First-principles data

- modified H:Si(111), 1 ML H on top Si sites plus 10.4 H per nm², recoil ejection of H from the surface, single trajectory, topmost H bonded to 1 surface Si atom and given 3.809 eV of kinetic energy along the outward normal, 1.15 nm² supercell, T = 0 K: r²SCAN molecular dynamics force pulling the H atom back toward the surface at 2.11 fs 3.06 eV/Å, force pulling the H atom back toward the surface at 4.92 fs 2.43 eV/Å, force pulling the H atom back toward the surface at 9.26 fs 0.76 eV/Å, force pulling the H atom back toward the surface at 14.45 fs 0.36 eV/Å